Crystal & Space group & System & Method & Remark & ΔE_sub [eV] \\
\hline
Mg5 Sr1 Y4 & P4/mmm, No. 123 & Lu on the Y site (next to 8 Mg and 6 Y), substitution level 1/16 & HSE06 & - & 0.15 \\
1T-VSe₂ & - & S on the Se site, substitution level 1/18 & r2SCAN+D3(BJ)-ATM & doubtful: it includes the strain energy of another functional's geometry & -0.49 \\
Ga3 S1 Se2 & P3m1, No. 156 & As on the Se site (site 4 of 4), substitution level 1/12 & LDA & doubtful: it includes the strain energy of another functional's geometry & 1.59 \\
Ir7 Mo1 & Fm-3m, No. 225 & Ni on the Ir site (next to 10 Ir and 2 Mo), substitution level 1/28 & HSE06 & - & 0.76 \\